Q: What does r2SCAN meta-GGA give for Ag3AuO2 (R-3m)?
A: The highest phonon frequency is 591 cm-1, the highest longitudinal phonon frequency at gamma is 591 cm-1, the mean phonon frequency is 218 cm-1, the Debye temperature of the mean phonon frequency is 418 K, the widest phonon gap is 162 cm-1 and the zero point energy is 40.5 meV/atom.

Task: estimate the r2SCAN+rVV10 result for ordered InSb0.5As0.5 (P-4m2, no. 115) (remark: may be too low, without LO-TO splitting).
Answer: highest phonon frequency 212 cm-1

Task: estimate the r2SCAN+rVV10 result for Ag2MnAlSe4 (I-4).
Answer: highest phonon frequency 348 cm-1, mean phonon frequency 150 cm-1, Debye temperature of the mean phonon frequency 288 K, widest phonon gap 89 cm-1, zero point energy 27.9 meV/atom and isochoric specific heat at 298 K 0.307 J/(g K)

Q: What does r2SCAN+rVV10 give for PbICl (Pnma)?
A: The highest phonon frequency is 205 cm-1, the highest longitudinal phonon frequency at gamma is 205 cm-1, the mean phonon frequency is 91 cm-1, the Debye temperature of the mean phonon frequency is 175 K, the widest phonon gap is 30 cm-1 and the zero point energy is 17.0 meV/atom.